compound & system & method & remark & result \\
\hline
amorphous oxide with a metal composition of In:Ga:Zn = 2:3:1 & metal atom (of those within 4 Å) whose 1s level changes most at interstitial H (charge +1) & HSE06 on r2SCAN geometries & such values missed their lab check; a learned potential made the glass; some sites include a lasting rearrangement of the glass & magnitude of the ⁷¹Ga quadrupole coupling constant C_Q, averaged over 20 sites where the metal is Ga 18.5 MHz; smallest absolute ⁷¹Ga NQCC (C_Q) across 20 sites where that atom is Ga 5.0 MHz; upper end of the range of unsigned ⁷¹Ga quadrupole couplings C_Q at 20 such gallium sites 36.0 MHz; 1σ scatter in the magnitude of C_Q(⁷¹Ga) over 20 sites occupied by Ga 7.0 MHz; mean ⁷¹Ga NQCC magnitude C_Q, averaged over the 16 sites bonded to 4 O 20.0 MHz; mean ⁷¹Ga NQCC magnitude C_Q, averaged over the 3 sites bonded to 5 O 9.9 MHz \\
a-Ga$_2$O$_3$ & nearest metal to an H on metal at an O vacancy holding two H (charge +2) & DFT-r2SCAN & such values missed their lab check; a learned potential made the glass & magnitude of the ⁷¹Ga quadrupole coupling constant C_Q, averaged over 8 sites where the metal is Ga 16.3 MHz; smallest absolute ⁷¹Ga NQCC (C_Q) across 8 sites where that atom is Ga 10.8 MHz; upper end of the range of unsigned ⁷¹Ga quadrupole couplings C_Q at 8 such gallium sites 27.8 MHz; 1σ scatter in the magnitude of C_Q(⁷¹Ga) over 8 sites occupied by Ga 5.8 MHz; mean absolute ⁷¹Ga quadrupolar coupling constant C_Q for the 4 GaO_3H_1 sites 18.9 MHz; mean absolute ⁷¹Ga quadrupolar coupling constant C_Q for the 4 GaO_4H_1 sites 13.7 MHz \\
amorphous oxide with a metal composition of In:Ga:Zn = 4:2:3 & metal with a share of the trapped electrons at an O vacancy holding one H (charge -1; with two electrons trapped on metals) & DFT-r2SCAN & such values missed their lab check; a learned potential made the glass; most sites may ionize in a larger cell; some sites include a lasting rearrangement of the glass; most sites are probably less stable than at charge +1 & magnitude of the ⁷¹Ga quadrupole coupling constant C_Q, averaged over 5 sites where the metal is Ga 22.5 MHz; smallest absolute ⁷¹Ga NQCC (C_Q) across 5 sites where that atom is Ga 15.3 MHz; upper end of the range of unsigned ⁷¹Ga quadrupole couplings C_Q at 5 such gallium sites 33.1 MHz; 1σ scatter in the magnitude of C_Q(⁷¹Ga) over 5 sites occupied by Ga 7.8 MHz \\
amorphous oxide with a metal composition of In:Ga:Zn = 2:1:1 & metal atom (of those within 4 Å) whose 1s level changes most at interstitial H (charge +1) & DFT-r2SCAN & such values missed their lab check; a learned potential made the glass; some sites include a lasting rearrangement of the glass & magnitude of the ⁷¹Ga quadrupole coupling constant C_Q, averaged over 7 sites where the metal is Ga 19.4 MHz; smallest absolute ⁷¹Ga NQCC (C_Q) across 7 sites where that atom is Ga 15.0 MHz; upper end of the range of unsigned ⁷¹Ga quadrupole couplings C_Q at 7 such gallium sites 25.4 MHz; 1σ scatter in the magnitude of C_Q(⁷¹Ga) over 7 sites occupied by Ga 4.0 MHz \\